Computed values

Q: What does r²SCAN give for a neutral Mg-on-Ba antisite (Mg_Ba) in Ba2MgGa4Al3 [No. 115] (supercell size: 30 atoms, reference: pure elements)?
A: The energy of formation is 2.66 eV.

Q: What does SevenNet-l3i5 (machine-learned potential) give for a neutral N interstitial in BaCo2Ga9 [P6/mmm] (24-atom cell, from the pure elements)?
A: The energy of formation is 0.16 eV.

Q: What does GGA-PBEsol give for a neutral Mo monovacancy (V_Mo) (site 2 of 2) in ZrMoN2 [No. 148] (supercell size: 48 atoms, reference: pure elements) (remark: doubtful: this method may have relaxed the cell to another structure than the given one)?
A: The energy of formation is 1.88 eV.

Task: estimate the MS-PBEl result for a neutral Sb-on-P antisite (site 1 of 3) in GaAlPSb [P3m1] (48-atom cell, from the pure elements) (remark: doubtful: it includes the strain energy of another functional's geometry).
Answer: energy of formation 0.70 eV

Q: What does r²SCAN give for a neutral H interstitial defect (H_i) in NpAsS [No. 129] (supercell size: 24 atoms, reference: pure elements) (remark: doubtful: it includes the strain energy of another functional's geometry)?
A: The energy of formation is 1.30 eV.

Task: estimate the GGA-PBEsol result for a neutral Mg monovacancy (V_Mg) (next to 8 Mg, 5 Pt and 2 Zr) in Mg3ZrPt2 [No. 26] (supercell size: 24 atoms, reference: pure elements).
Answer: energy of formation 2.09 eV

Q: What does SevenNet-0 (machine-learned potential) give for a neutral Sn-on-Cu antisite (Sn_Cu) in Pd2CuSn [No. 123] (supercell size: 32 atoms, reference: pure elements)?
A: The energy of formation is 0.08 eV.

Task: estimate the r²SCAN result for the neutral Hf self-interstitial (Hf_i) in Hf5Zn [No. 123] (Zn-rich case, periodic cell with 24 atoms).
Answer: energy of formation 4.36 eV

Q: What does r²SCAN give for a neutral Hf-on-Zn antisite (Hf_Zn) (site 1 of 3) in Hf4AuZn3 [No. 25] (supercell size: 32 atoms, reference: pure elements)?
A: The energy of formation is 1.53 eV.

Task: estimate the HSE result for a neutral Si monovacancy (V_Si) (site 5 of 6) in SnSi6 [No. 12] (Si-rich case, periodic cell with 42 atoms) (remark: doubtful: it includes the strain energy of another functional's geometry).
Answer: energy of formation 4.10 eV

Task: estimate the rMS-RPBEl result for a neutral Ta-on-vanadium antisite (Ta_V) (5-fold site) in Ta3V7Ge6 [No. 189] (supercell size: 32 atoms, reference: pure elements) (remark: doubtful: it includes the strain energy of another functional's geometry).
Answer: energy of formation -0.07 eV

Q: What does r2SCAN+SOC give for a neutral Ta-on-Hf antisite (Ta_Hf) (site 6 of 7) in Hf7TaC6N2 [No. 8] (supercell size: 48 atoms, reference: pure elements) (remark: doubtful: it includes the strain energy of another functional's geometry)?
A: The energy of formation is 0.82 eV.